Simulation summary

Q: What does rev-vdW-DF2 give for CH3NCH adsorbed on Si-terminated NiSi2(111)?
A: The shortest interfacial C–Si bond, adsorbate C to surface Si is 1.93 Å, the shortest interfacial C–Ni bond, adsorbate C to surface Ni is 2.06 Å, the shortest interfacial N–Si bond, adsorbate N to surface Si is 1.78 Å, the max. C-H bond length (adsorbate) is 1.11 Å and the max. C-N bond length (adsorbate) is 1.45 Å.

Task: estimate the rev-vdW-DF2 result for CH2CCHC* on Co/Si-terminated CoSi2(110).
Answer: shortest interfacial C–Si bond, adsorbate C to surface Si 1.87 Å, shortest interfacial C–Co bond, adsorbate C to surface Co 1.90 Å, maximum C-C bond length within the adsorbate 1.46 Å and max. C-H bond length (adsorbate) 1.10 Å